[revPBE+D3(BJ)] lautite (CuAsS) (#62), (010) surface plane, film thickness 3.8 Å: IP = 5.01 eV
[DFT (PBE)] MoGeC2(11-20) surface (#156), film thickness 4.8 Å: WF = 4.68 eV
[DFT (PBE)] ScV2N2Br(11-20) surface (#187), film thickness 4.7 Å: mean nearest-neighbour distance = 2.053 Å, distance between the top and bottom atomic planes of the slab = 5.261 Å, min. internuclear distance = 1.853 Å
[LAK] ordered Cd0.5Zn0.5S(11-20) surface (#160), film thickness 8.0 Å: EA = 3.83 eV
[DFT (PBE)] AlBAs2(11-20) surface (#160), film thickness 3.7 Å: mean nearest-neighbour distance = 2.109 Å, distance between the top and bottom atomic planes of the slab = 2.692 Å, min. internuclear distance = 1.986 Å
[PET-OMat-S (machine-learned potential)] CaMgF4 (P4/mmm), Si substituting for Ca, 1 in 4: substitutional energy = 6.88 eV
[DFT (PBEsol)] Th2CeO6(001) surface (#71), film thickness 17.5 Å: theoretical minimum direct energy gap = 1.770 eV
[vdW-DF-cx] Sc2Ge2S5 (#164), 2D form, 2 layers thick: cleaving energy = 0.36 J/m^2